Computed values

At the r2SCAN level, rhombohedral Li2GaAlO4 (R3m) shows a volume of 8.5 Å³/atom.